DFT results

Calculations on a substitutional bismuth impurity at the tin site (BiSn) in half-Heusler ScAuSn (substituted fraction x = 1/8) with DFT-PBEsol yield a ΔE_sub of 0.91 eV. With MACE-MPA-0+D3(BJ) (machine-learned potential), we obtain for a substitutional chlorine impurity at the oxygen site (ClO) (next to 1 Cd, 1 Mg and 4 Zn) in Mg2CdZnO4 (magnesium cadmium zinc oxide) in P4mm (substituted fraction x = 1/16) (remark: doubtful: it relaxed to a cell whose proportions differ from the given one's by over 8%) a ΔE_sub of 2.56 eV. Calculations on a substitutional phosphorus impurity at the sulfur site (PS) in wurtzite ZnS in P6_3mc (substituted fraction x = 1/18) with revPBE yield a ΔE_sub of 2.54 eV. Calculations on a substitutional cadmium impurity at the gallium site (CdGa) (next to 1 Ga, 2 Se and 1 Te) in Ga3Te2Se in C2/m (substituted fraction x = 1/18) with PBE+D3(BJ) yield a ΔE_sub of 0.70 eV. With SevenNet-l3i5 (machine-learned potential), we obtain for a substitutional arsenic impurity at the phosphorus site (AsP) in KH2PO3Te in Cm (substituted fraction x = 1/4) (remark: doubtful: it relaxed to a cell whose proportions differ from the given one's by over 8%) a ΔE_sub of 2.07 eV. With DFT-PBE, we obtain for Al substituting for Si (site 1 of 2) in Pd6GeSi2 in P3 (1 in 6) a ΔE_sub of -0.41 eV. Calculations on a substitutional manganese impurity at the vanadium site (Mn_V) in Ti3V2Si3 (titanium vanadium silicide) in P6_3/mcm (substituted fraction x = 1/8) with DFT (LDA) yield a ΔE_sub of 0.23 eV. With PBEsol+D3(BJ), we obtain for a substitutional iodine impurity at the bromine site (IBr) in a sheet of AuBr (gold bromide) (substituted fraction x = 1/18) (remark: doubtful: it includes the strain energy of another functional's geometry) a ΔE_sub of -0.03 eV. Calculations on a substitutional zinc impurity at the indium site (ZnIn) in CuAu-type InGaAs2 (substituted fraction x = 1/8) with PET-MAD-S 1.6 (machine-learned potential) yield a ΔE_sub of 0.31 eV. With DFT-PBEsol, we obtain for a substitutional sulfur impurity at the iodine site (SI) in a sheet of MgBrI (substituted fraction x = 1/12) a ΔE_sub of 1.74 eV. With r2SCAN+SOC, we obtain for Au substituting for Li in LiPt3CdZn3 in P-4m2 (1 in 4) (remark: doubtful: it includes the strain energy of another functional's geometry) a ΔE_sub of 1.30 eV. With r2SCAN+D3(BJ)-ATM, we obtain for a substitutional antimony impurity at the selenium site (SbSe) (site 1 of 3) in SnPtSSe3 in P3m1 (substituted fraction x = 1/12) (remark: doubtful: it includes the strain energy of another functional's geometry) a ΔE_sub of 0.64 eV. With WC, we obtain for Hf substituting for Sn in Ba2SnTiO6 in Fm-3m (1 in 4) (remark: doubtful: it includes the strain energy of another functional's geometry) a ΔE_sub of -5.51 eV. With DFT-PBEsol, we obtain for O substituting for B (site 1 of 2) in Rh6B2Sn5 in P-62m (1 in 4) a ΔE_sub of 1.88 eV. With DFT-PBEsol, we obtain for In substituting for W (site 1 of 2) in MoWN2 in P3m1 (1 in 8) a ΔE_sub of 3.39 eV. With DFT (LDA), we obtain for a substitutional gallium impurity at the aluminum site (GaAl) (site 2 of 3) in Na7Al3O8 (sodium aluminum oxide) in P-1 (substituted fraction x = 1/6) (remark: doubtful: it includes the strain energy of another functional's geometry) a ΔE_sub of 3.06 eV. Calculations on a substitutional bismuth impurity at the tellurium site (BiTe) in TaMoSe2Te2 in P-6m2 (substituted fraction x = 1/8) with PET-OMAD-S (machine-learned potential) (remark: doubtful: it includes the strain energy of another functional's geometry) yield a ΔE_sub of 1.02 eV. With AM05, we obtain for Hf substituting for Sc in Sc4Ir7Si6 in Im-3m (1 in 8) (remark: doubtful: it includes the strain energy of another functional's geometry) a ΔE_sub of -0.05 eV. Calculations on a substitutional iron impurity at the cobalt site (FeCo) in YCo2Ge2 (yttrium cobalt germanide) in I4/mmm (substituted fraction x = 1/10) with PET-OMat-S (machine-learned potential) yield a ΔE_sub of 0.29 eV. Calculations on Sb substituting for Bi in CsBi2 in Fd-3m (1 in 16) with DFT-PBE (remark: doubtful: it includes the strain energy of another functional's geometry) yield a ΔE_sub of 0.09 eV. With PET-OMat-S (machine-learned potential), we obtain for a substitutional scandium impurity at the hafnium site (ScHf) in HfNbAlC (hafnium niobium aluminum carbide) in P-3m1 (substituted fraction x = 1/8) a ΔE_sub of 0.44 eV. Calculations on Cl substituting for O (2-fold site) in Al2H3P3O9 in P63/m (1 in 18) with RPBE (remark: doubtful: it includes the strain energy of another functional's geometry) yield a ΔE_sub of 4.48 eV. Calculations on a substitutional germanium impurity at the silicon site (GeSi) (3-fold site) in WRuSi (tungsten ruthenium silicide) in P31m (substituted fraction x = 1/9) with r2SCAN+SOC (remark: doubtful: it includes the strain energy of another functional's geometry) yield a ΔE_sub of 1.17 eV. Calculations on Ge substituting for Si in AlTaCSi in R3m (1 in 7) with SevenNet-l3i5 (machine-learned potential) (remark: doubtful: it relaxed to a cell whose proportions differ from the given one's by over 8%) yield a ΔE_sub of 0.14 eV. With rSCAN, we obtain for a substitutional rubidium impurity at the cesium site (RbCs) in tetragonal CsO2 (substituted fraction x = 1/8) (remark: doubtful: it includes the strain energy of another functional's geometry) a ΔE_sub of 0.06 eV. Calculations on a substitutional selenium impurity at the phosphorus site (SeP) in Ga3PAs2 in P3m1 (+0.5% biaxial strain in the (0001) plane (cubic {111}), 1 in 4 substituted) with DFT-PBE (remark: doubtful) yield a ΔE_sub of 0.34 eV. Calculations on a substitutional antimony impurity at the tin site (SbSn) in SnSi3 (tin silicide) in P3m1 (substituted fraction x = 1/9) with DFT (LDA) (remark: doubtful: it includes the strain energy of another functional's geometry) yield a ΔE_sub of 0.46 eV. With DFT-PBE, we obtain for a substitutional boron impurity at the carbon site (BC) (site 1 of 2) in TaC (tantalum carbide) in P6_3mc (substituted fraction x = 1/16) (remark: doubtful) a ΔE_sub of 1.07 eV. Calculations on a substitutional zinc impurity at the mercury site (ZnHg) in La-Hg compound LaHg in P4/mmm (biaxial ε_∥ = +3% on (001), doping level 1/16) with PET-OMAD-S (machine-learned potential) yield a ΔE_sub of 0.61 eV. With SevenNet-0 (machine-learned potential), we obtain for a substitutional silicon impurity at the phosphorus site (SiP) in Al4PAs2Sb in P-42m (substituted fraction x = 1/8) a ΔE_sub of 1.50 eV. Calculations on a substitutional tin impurity at the indium site (SnIn) (site 2 of 2) in In2Ga3AlN6 (indium gallium aluminum nitride) in Cm (substituted fraction x = 1/6) with DFT-PBEsol yield a ΔE_sub of 0.92 eV. Calculations on a substitutional phosphorus impurity at the sulfur site (PS) in Bi3Te2S in P-3m1 (substituted fraction x = 1/6) with MACE-MPA-0 (machine-learned potential) (remark: doubtful: it includes the strain energy of another functional's geometry) yield a ΔE_sub of 1.28 eV.